Computed values

| Crystal | Symmetry | System | Method | Remark | Result |
|---|---|---|---|---|---|
| gas-phase dissociative ionization e⁻ + MoO(OMe)2 → MoO(OMe) + OCH3⁺ (rearranged) + 2 e⁻ | - | - | B2GP-PLYP-D3(BJ)//ωB97X-D3(BJ) | not checked against measurements; a ground state's spin is unsure | thermodynamic threshold energy at 0 K 11.20 eV |
| dissociative electron attachment to gas-phase Fe(CO)$_4$(PH$_3$) producing Fe(CO)$_4$⁻ and PH$_3$ | - | - | ωB97M-V//ωB97X-D3(BJ) | not checked against measurements; the double hybrid and the other functionals disagree | thermodynamic threshold energy at 0 K -0.79 eV |
| orthorhombic PdSi | Pnma | V_Pd–V_Si complex | r2SCAN | not checked against measurements; a lower path may exist | ΔV$_m$ along a -3.7 Å3; Vineyard attempt frequency along a 150 THz; magnitude of the imaginary frequency at the saddle point for migration along a 2.2 THz |
| β-Si$_3$N$_4$(0001) functionalized with NH$_2$ at 6.0/nm² and NH at 6.0/nm² | - | band of the twist of NH2 bonded to two Si (mixed with the Mo-N stretch of N bonded to Mo and Si; Si-N stretch of N bonded to Mo and Si; the lower in wavenumber of 2 such; one mode per cell) at the reacting site after the step N-MoF5* + NH3 → N-MoF4(NH2)* + HF (earlier: MoF6 binds at N-H and loses F as HF; one surface proton had also moved), lateral cell size 1.5 nm² | PBEsol | not checked against measurements; the product may have lower forms | infrared band strength per cell for out-of-plane polarisation 170 km/mol |
| cleavage of fluorine from surface-bound SiCl$_2$F, with SiCl$_2$ and F both staying adsorbed, on NiSi$_2$(111) terminated by silicon | - | - | harmonic transition-state theory on r2SCAN+rVV10//rev-vdW-DF2 | the same calculation in rev-vdW-DF2 missed its lab check on barriers | log10(k$_f$/s⁻¹) at 200 °C 0.2; log10(k$_f$/s⁻¹) at 300 °C 2.4; log10(k$_f$/s⁻¹) at 400 °C 3.9; log10 k$_b$ (s⁻¹ per site, unit coverages) at 300 °C 4.5 |
| amorphous oxide with a metal composition of In:Ga:Zn = 1:3:2 | - | O atom (bonded to 1 In and 2 Ga; 3.01 Å from the defect) at an O vacancy (charge +2; the missing O was bonded to 1 In, 1 Ga and 2 Zn; nearest metals In at 2.4 Å, Zn at 2.5 Å, Zn at 2.8 Å, Ga at 3.0 Å and Ga at 3.3 Å) | r2SCAN | not checked against measurements; a learned potential made the glass; without the cell's charged background, about 0.2 eV higher per unit of positive charge; with the core hole its sign may differ | O 1s XPS binding energy shift (initial-state approximation) referenced to the mean of all O sites in the defect-free film 0.10 eV; O 1s binding energy shift without final-state effects, relative to the same atom in the absence of the defect 0.11 eV |
| Si(100)-(2×1) with every dimer capped by one NH$_2$ and one H, the NH$_2$ groups aligned on one side of the row | - | Zr atom (bonded to 4 Cl, and to 2 N of the surface) of intact adsorbed ZrCl4, surface coverage 0.85 nm⁻² | HSE06 ΔSCF on r2SCAN+rVV10 geometries | its lab check passed, but had no case like this; its calibration, in a metal, may not carry over; less sure, as electrons probably drifted into a level that the hole pulls down; less sure for a transition metal in a compound | E$_B$(Zr 3d5/2) (adsorbate-free surface E$_{vac}$ = 0, calibrated to one experimental line) 186.29 eV |
| N occupying the oxygen site in amorphous 3:1:1 In-Ga-Zn oxide | - | O site, d(O–In) = 2.12, 2.24, 2.34, 2.37 Å in the pristine structure | HSE06 | a learned potential made the glass; not checked against measurements, and a related check on crystals missed; one site in one model | V_O filling energy per ½N$_2$ (charge 0 vacant, -1 occupied, ε$_F$ at the CBM, negative if energy is released) 0.88 eV; V_O filling energy per ½N$_2$ (charge +2 vacant, -1 occupied, ε$_F$ at the CBM, negative if energy is released) 1.88 eV |
| a single Ru adatom on Cu(111) with Ga in a quarter of its top layer | - | - | transition-state theory on RPBE with r2SCAN+rVV10's prefactor | not checked against measurements; the added element's arrangement is assumed; only a scale, as the barrier is under 3 kT | adatom hop rate per path along the easy diffusion direction at 250 °C 1.9e+11 s⁻¹; adatom hop rate per path along the easy diffusion direction at 400 °C 3.2e+11 s⁻¹ |
| gas-phase dissociation Mo(NtBu)Me → Mo(NtBu) + CH3 | - | - | PBE0-D3(BJ)//ωB97X-D3(BJ) | not checked against measurements; a ground state's spin is unsure | D_0 3.09 eV |
| gaseous Ru(dmpd)2 | - | dmpd: 2,4-dimethylpentadienyl | PBE0-D3(BJ) | - | molecular dipole moment 1.92 D; highest occupied molecular orbital (HOMO) level -5.81 eV; calculated HOMO–LUMO separation 5.53 eV; zero-point vibrational energy 848.0 kJ mol⁻¹; S$_m$° (T = 298 K) 517 J/(mol K) |
| Zr(N(CH3)2)4 adsorbed on Si-terminated ZrSi2(021) (axes c < a < b) | - | - | rev-vdW-DF2 | - | change in zero-point energy upon adsorption 0.16 eV; q$_{Bader}$(ads) -0.52 e; adsorption-induced work function change at a coverage of one adsorbate per 1.53 nm² -1.34 eV; wavenumber of the stiffest harmonic adsorbate mode 3020 cm-1 |